First-principles data

1. one Sr atom on free-standing pristine monolayer 1T-ZrS2: rev-vdW-DF2 on r²SCAN+rVV10 geometries (remark: the same calculation in r2SCAN+rVV10 missed its lab check) binding energy (at its deepest site, against the free atom, positive if bound) 3.79 eV
2. one Pd atom on free-standing monolayer 1T-SnS2 with one S vacancy in the upper face: RPBE on r²SCAN+rVV10 geometries (remark: the same calculation in r2SCAN+rVV10 missed its lab check) binding energy (at its deepest site, against the free atom, positive if bound) 3.23 eV, energy relative to the free atom (at the transition state for passing through) -1.70 eV, energy relative to an adatom on the pristine sheet (at its deepest site) -0.85 eV, energy relative to an adatom on the pristine sheet (at the transition state for passing through) 0.68 eV
3. the reaction Al(CH3CH(CH2)CH3)(N(CH3)2)* → Al(N(CH3)2)* + CH3CH(CH2)CH3* on Al-terminated γ-TiAl(110): optB88-vdW//rev-vdW-DF2 (remark: the same calculation in rev-vdW-DF2 missed its lab check; the top lies below the separated reactants or products) activation barrier from the adsorbed reactant 0.83 eV
4. gaseous BF2(NH3), name: amminedifluoroboron: ωB97M-V//ωB97X-D3(BJ) (remark: not checked against measurements; a structure keeps a stray imaginary mode) adiabatic ionization energy 5.24 eV
5. Al(CH3)3Cl* + Ta(CH3)3Cl* → Ta(CH3)4Cl* + Al(CH3)2Cl* on Al3Ta(110) (Al termination): rev-vdW-DF2 (remark: this method puts whole depositions too far uphill) reaction energy (each species adsorbed separately) 0.19 eV
6. one Ru atom on free-standing graphene with a single C vacancy: rev-vdW-DF2 on r²SCAN+rVV10 geometries (remark: the same calculation in r2SCAN+rVV10 missed its lab check) binding energy (at its deepest site, against the free atom, positive if bound) 9.02 eV, energy relative to the free atom (at the transition state for passing through) -5.01 eV, energy relative to an adatom on the pristine sheet (at its deepest site) -7.20 eV, energy relative to an adatom on the pristine sheet (at the transition state for passing through) -3.18 eV
7. beta-Ga2O3 (C2/m), interstitial N, in its lowest form at each charge: HSE06 (remark: not checked against measurements) relaxation volume (charge 0) 10.6 Å³
8. germanium, monovacancy, at the measured lattice, charge -1, spin 1/2, about Cs symmetry, nucleus: Ge with 4 Ge at 2.45 to 2.47 Å, 4.2 Å from the atom with the most spin, mean of 2 alike: r²SCAN on HSE06 geometries (remark: probably depends on the cell's size; sensitive to the k-mesh; rough, as it's sensitive to the k-mesh; the isotropic part lacks core polarization) isotropic ⁷³Ge hyperfine coupling a -7.34 MHz, axial ⁷³Ge hyperfine coupling b (A∥ = a + 2b) -2.28 MHz
9. gas-phase reaction HfEt(NMe2)3 → Hf(NMe2)3 + Et: PBE0-D3(BJ) Hf-C distance to the leaving ligand in the reactant 2.243 Å, total Wiberg-Mayer bond order to the leaving ligand 0.77, relaxed force constant of the bond that breaks 174 N/m, Bader charge on the leaving ligand in the reactant -0.60 e, electronic dissociation energy to unrelaxed fragments 351 kJ/mol
10. gaseous ZrCl4, name: zirconium tetrachloride: PBE0-D3(BJ)//ωB97X-D3(BJ) vertical ionization energy 11.48 eV
11. aqueous reaction with reactants HF and Ge(OH)3(OGeH3) and products GeH3(OH) and GeF(OH)3, undissociated species, c = 1 mol/L, pure H2O as implicit solvent only: LC-ωPBE-D3(BJ)/SMD//B3LYP-D4 (remark: checked against only a few measurements; the continuum hydrates HF too weakly) Gibbs energy of reaction at 25 °C -22.1 kJ/mol
12. GaN (wurtzite), Dy content 4.17% of cation sites, zero external stress, random alloy modelled by one Ga46Dy2N48 SQS: r²SCAN+rVV10 density 6.300 g/cm³, effective polar phonon frequency (perpendicular to c) 547 cm-1, effective polar phonon frequency (along c) 519 cm-1
13. pseudomorphic Os on a MoS2 monolayer: r²SCAN+rVV10 biaxial misfit strain (positive if stretched) (against its own hcp (0001)) 16.2 %
14. clean AlN(0001)-2×2 with Al adatoms, reaction GaH(g) → GaH* (adsorption of a growth species), 1.00 nm² cell: ωB97M-V//r²SCAN+rVV10 (remark: not checked against measurements; includes a rearrangement of the surface) adsorption energy (negative if bound) -2.81 eV
15. pristine Ru(0001), Cu atom (in C5H7CuO2; bonded to O, and to 3 Ru of the surface) of the adsorbed product of the step Cu(acac)2 → Cu(acac)* + acac*, areal coverage of 0.99 per square nanometer: PBEsol ΔSCF on r²SCAN+rVV10 geometries (remark: not checked against measurements; the product may have lower forms; less sure for a transition metal in a compound) core-level Cu 2p3/2 binding-energy shift (relative to Cu bonded to 2 O and 2 C in gaseous Cu(hfac)(vtms), after adding the adsorbate-free surface's work function) -2.43 eV
16. a-SiO2 functionalized with OH at 4.1 groups/nm², O atom (in Cl2MoO; bonded to Mo) of the adsorbed product of the step O-H* + O-MoOCl3* → (O)2MoOCl2* + HCl (earlier: MoOCl4 binds at O-H and loses Cl as HCl), areal coverage of 0.69 per square nanometer: HSE06 ΔSCF on r²SCAN+rVV10 geometries (remark: its lab check passed, but had no case like this; one small patch, and a learned potential made the glass; the surface is metastable, as it has a lower form; the product may have lower forms) core-level O 1s binding energy (from the vacuum level of the adsorbate-free surface, calibrated to one measured line) 538.30 eV, core-level O 1s binding-energy shift (relative to the substrate's own line) 0.13 eV
17. gas-phase dissociative electron attachment e⁻ + SiPhCl3 → SiCl3 + Ph⁻: PBE0-D3(BJ)//ωB97X-D3(BJ) (remark: not checked against measurements) thermochemical threshold energy at 0 K 3.30 eV
18. Ag at the Σ9 (221)[1-10] symmetric tilt boundary in body-centred cubic Mo, on Mo sites, solute coverage 3.36 atoms/nm²: LAK + Landauer transport (remark: the same calculation in r2SCAN missed its lab check on pure metals' clean boundaries; may not be converged) specific resistance added to the clean boundary's 0.026 fΩ m², specific resistance 0.970 fΩ m², mean electron reflection probability 52.7 %, Landauer conductance per area 0.5436 ×10¹⁵ S/m²
19. polar orthorhombic (Pca21) ZrO2 with Y on 6.25% of the cation sites and compensating vacancies on 1.56% of the O sites, (111) film at -3% biaxial strain, one quasi-random Zr30Y2O63 cell, lowest unconstrained path found for polarization reversal in 32 formula units: r2SCAN (remark: not checked against measurements; the path passes a structure below both polar states) switching barrier 15.3 meV per formula unit
20. amorphous HfO2 with 6.7 OH per 100 Å² of surface, reaction MoCl5 → MoCl4* + Cl* at a full inhibitor layer of (dimethylamino)trimethylsilane (bound by SiMe3(NMe2) + H* → SiC3H9* + C2H7N; 2.5 per nm²), lateral cell area 1.19 nm², under 10 Pa of gas: transition-state theory on rev-vdW-DF2//r²SCAN+rVV10 (remark: not checked against measurements; one patch of a glass that a learned potential made; with estimated vibrations) log10 of the rate constant of the reaction from the adsorbed state in s⁻¹ (400 °C) 1.5
21. CHC overlayer on Cu(111), periodic surface cell of 0.9 square nanometres: rev-vdW-DF2 work function (1.1 per nm²) 4.74 eV, mean Bader charge per adsorbate (1.1 per nm²) -0.63 e, work function (4.4 per nm²) 4.25 eV, mean Bader charge per adsorbate (4.4 per nm²) -0.63 e, work function (5.5 per nm²) 3.84 eV, mean Bader charge per adsorbate (5.5 per nm²) -0.54 e
22. amorphous indium gallium zinc oxide with an atomic ratio of In:Ga:Zn = 1:3:2, O atom (bonded to 2 Ga and 1 Zn at 1.84 to 2.01 Å), quenched sample no. 1, free of defects: HSE06 on r²SCAN geometries (remark: such values missed their lab check; a learned potential made the glass) quadrupole coupling C_Q of ¹⁷O 6.44 MHz
23. the reaction Nb(CH3)3Cl2(g) + 3 SiH3N(CH3)2(g) → NbSi2(s) + 3 CH3NCH2(g) + SiCl2(g) + 9/2 H2(g) + 3 CH4(g): optB88-vdW//rev-vdW-DF2 (remark: this method missed its lab check, putting depositions too far uphill) electronic reaction energy 1.54 eV, reaction free energy with each gas at 1 bar (200 °C) -3.20 eV, reaction free energy with each gas at 1 bar (300 °C) -4.08 eV, reaction free energy with each gas at 1 bar (400 °C) -4.96 eV
24. strontium-doped HfO2, monoclinic P21/c polymorph, 3.12% cation-site substitution, 1.56% of O sites vacant as compensation, lattice-matched to the polar phase's (111) plane under -2% biaxial strain, own minimum-energy orientation, cation disorder from a single Hf31SrO63 SQS: r²SCAN+rVV10 (remark: the monoclinic phase is strongly distorted) effective coordination number of Sr 5.9, mean bond length of Sr 2.399 Å, effective coordination number of Hf 6.3, mean bond length of Hf 2.107 Å, effective coordination number of O 3.2, mean bond length of O 2.113 Å
25. gaseous TeH(SiMe3): PBE0-D3(BJ) dipole moment 2.01 D, HOMO energy -6.16 eV, calculated HOMO-LUMO gap 5.61 eV, zero-point energy 309.6 kJ/mol, standard entropy at 298 K 408 J/(mol K), harmonic wavenumber of the strongest infrared band 861 cm-1
26. CH2CCH* → CHCCH* + H* on the N-terminated ε-TaN(10-11) surface: harmonic transition-state theory on RPBE//rev-vdW-DF2 log10 of the forward rate constant in s⁻¹ (200 °C) -3.2, log10 of the forward rate constant in s⁻¹ (300 °C) -0.2, log10 of the forward rate constant in s⁻¹ (400 °C) 1.9, log10 of the backward rate constant in s⁻¹ (300 °C, per site at unit coverages) 1.7
27. OH* + * → H* + O* on Rh(211), with * a surface site: r²SCAN+rVV10//rev-vdW-DF2 (remark: not checked against measurements; the slab's lower magnetic state isn't used) reaction energy (each species adsorbed separately) 0.13 eV
28. hydrogen interstitial (H_i) in the vicinity of the Si(001)–SiO2 interface (structural model 2), 5.3 Å from interface 1 in a-SiO2, bonded to 1 O for q = +1 and to 1 Si for q = -1: HSE06 (remark: one site in one model; one charge is only metastable; this method missed its lab check; includes rebonding) mass-weighted displacement ΔQ between the charge states (+1/0) 3.9 amu^½ Å
29. H elimination from adsorbed cyclo[C(CHCH3)CCHCHCH] to adsorbed cyclo[C(CCH3)CCHCHCH] plus adsorbed H on the Si-terminated NiSi2(111) surface: rev-vdW-DF2 (remark: not checked against measurements) reaction energy (each species adsorbed separately) 0.48 eV
30. YSi (Cmcm), off-center Cl on Y's site: PBEsol (remark: not checked against measurements) formation energy relative to that of Cl's most stable site (extreme Y-rich limit, where a native defect costs no energy) 6.13 eV, formation energy relative to that of Cl's most stable site (extreme Si-rich limit, where a native defect costs no energy) 0.00 eV, formation energy relative to that of Cl's most stable site (chemical potentials midway between their two extremes) 2.54 eV
31. homogeneous gas reaction in which In(CH3)3 and SiH(CH3)3 swap ligands to yield InH(CH3)2 and Si(CH3)4: ωB97M-V//ωB97X-D3(BJ) (remark: not checked against measurements) reaction enthalpy at 298 K -28.5 kJ/mol, Gibbs energy of reaction at 100 °C and 1 bar -19.2 kJ/mol, Gibbs energy of reaction at 200 °C and 1 bar -17.5 kJ/mol, Gibbs energy of reaction at 300 °C and 1 bar -15.9 kJ/mol, Gibbs energy of reaction at 400 °C and 1 bar -14.4 kJ/mol
32. one cesium atom on an unsupported, defect-free monolayer of 1H-WS2, at the site of strongest binding: r²SCAN+rVV10 (remark: the spin state depends on the k-mesh) Hirshfeld moment of Cs 0.00 μB, net spin moment 1 μB